Yb3LaS6 (space group P2_1/m, No. 11), (100) surface plane, top layer S, then YbS; r²SCAN+rVV10; magnetic moment within the atomic spheres of the uppermost Yb atoms 0.65 Bohr magnetons